First-principles data

r2SCAN+rVV10 gives Ca1 Cl6 Hg1 K2 (R3, No. 146) a calculated E_g of 3.37 eV.
r2SCAN+rVV10 predicts that As2 Ca1 Sr1 (P6̄2m, No. 189) has a magnitude of C_Q(Ca) of 0.929 MHz and a highest ν_NQR(Ca) of 0.198 MHz.
r2SCAN predicts that Mn1 Pd1 S4 (Imma, No. 74) has a ⟨q_Bader⟩(Mn) of 1.35 e, a ⟨q_Bader⟩(Pd) of 0.60 e and a ⟨q_Bader⟩(S) of -0.49 e.
r2SCAN predicts that C1 Fe1 Mg1 Sc2 (P4/mmm, No. 123) has a shear modulus μ of 71.6 GPa, a Young's modulus (Y) of 172 GPa, a Poisson's ratio σ of 0.20, a crystal density of 3.71 g/cm^3, a B of 95.7 GPa and a universal anisotropic index of 0.65.